{"formula": "HfZrO4", "sg": "Pc", "case": "Co on Hf's site, polar orthorhombic phase, Hf and Zr in alternate (001) planes, charge +1, spin 1, about C1 symmetry, nucleus: Co with 6 O at 1.85 to 1.95 Å, part of the defect and with the most spin", "xc": "HSE06", "remark": "transition-metal guests' couplings missed their lab check; a lower, rearranged state exists; the ground state is unsure; the orbital term is left out, and may be large", "⁵⁹Co principal A value of smallest magnitude [MHz]": 8.27, "⁵⁹Co principal hyperfine coupling constant (second largest in magnitude) [MHz]": -23.3, "largest-magnitude principal value of the ⁵⁹Co hyperfine tensor [MHz]": -217, "cobalt-59 Fermi contact coupling due to core polarisation [MHz]": -149}